Computed values

Q: What does rev-vdW-DF2 give for AuSi₄P₂ [C2/m, No. 12]?
A: The electronic DOS in a window of about ±0.2 eV centered on the Fermi energy is 0.274 states/eV per atom.